First-principles data

According to r²SCAN, Ca5MgMn11BeP12 (P1) has an average volume per atom of 18.9 Å³ per atom.